L21 Fe<sub>2</sub>TiGa, compare: mixture; RPBE against the same mixture; energy in RPBE above the mixture of its competing phases -7 meV per atom